r2SCAN+rVV10 gives SnGeSeS [Pc] an E_form of -0.39 eV/atom.

HSE gives a (11-20) slab of silver(I) chloride (AgCl) [R3m] (4.2 Å slab) a conduction band minimum below the vacuum level of 3.39 eV. When AgCl (Fm-3m) is measured, the electron affinity is 3 eV.